DFT results

SiOCH, modeled as methylated amorphous SiO2 with 2.8 Si-CH3 and 1.4 OH per nm², reaction O-H* + Mo(MeCp)(CO)2(NO) → O-Mo(CO)2(NO)* + MeCpH (Mo(MeCp)(CO)2(NO) = dicarbonyl(methylcyclopentadienyl)(nitrosyl)molybdenum), 1.45 nm² cell, gas at 10 Pa
functional: transition-state theory on optB88-vdW//r²SCAN+rVV10
remark: r2SCAN+rVV10 missed its lab check on sticking probabilities; one patch of a glass that a learned potential made; the slab may have a lower form
Arrhenius activation energy of the reaction from the adsorbed state (250 °C): 1.22 eV
log10 of the rate constant of the reaction from the adsorbed state in s⁻¹ (250 °C): 0.8
log10 of the reverse rate constant in s⁻¹ (250 °C): 8.2
log10 of the reaction probability per collision (250 °C): -9.1